At the PBEsol level, the neutral V_{Pd} defect (site 5 of 5) in Sn3Pd12W (space group No. 123) (simulation box of 32 atoms) shows an average DOS within approximately ±0.4 eV of the Fermi level of 0.523 states/eV per atom. At the OFR2 level, the Ta_{Zr} defect in CdI2-type zirconium(IV) telluride (substituted fraction x = 1/9) (remark: doubtful: it includes the strain energy of another functional's geometry) shows a substitutional energy of 2.0 eV. According to OFR2, the Al_{Mg} defect in AgMgCl3 (space group No. 162) (substituted fraction x = 1/6) (remark: doubtful: it includes the strain energy of another functional's geometry) has a substitutional energy of 3.0 eV. According to r2SCAN, the La_{Np} defect in Co2Np (space group No. 227) (25% La substitution) (remark: doubtful: the cells may be in different spin or electronic states, so their differences needn't come from the stated change) has an average DOS within approximately ±0.4 eV of the Fermi level of 1.305 states/eV per atom, a spin polarisation near the Fermi level of -43.86 %, a total spin moment ms of the cell of 1.712 μ_B and a largest single-site spin moment (m_max) of 3.643 μ_B. At the HSE06 level, the Br_{Te} defect (site 2 of 4) in Hg3Cd5Se2Te6 (space group No. 25) (substituted fraction x = 1/12) (remark: doubtful: it includes the strain energy of another functional's geometry) shows a substitutional energy of 0.3 eV. At the rev-vdW-DF2 level, the neutral V_{Sn} defect in Sn2In3RhSr3 (space group No. 157) (27-atom cell, μi = μi(pure element)) (remark: doubtful: it includes the strain energy of another functional's geometry) shows an E_f of 1.0 eV. At the r2SCAN level, the Sb_{Te} defect (site 1 of 7) in W4STe7 (space group No. 156) (substituted fraction x = 1/28) (remark: doubtful: it includes the strain energy of another functional's geometry) shows a substitutional energy of 1.3 eV. According to r2SCAN, Bi substituting for Sn in Ag2HgSnS2Se2 (space group Fmm2) (1 in 4) has a calculated maximum gap around the Fermi energy of 0.248 eV and a calculated energy of the lowest unoccupied state relative to the highest occupied state of 0.000 eV.